Ni2Fe3(110) surface (space group No. 12), 11.3 Å thin film / GGA-PBEsol / density of states within about 0.2 eV of the Fermi level 0.977 states/eV per atom / spin polarisation near the Fermi level -39.02 % / largest spin moment on one atom 2.735 μB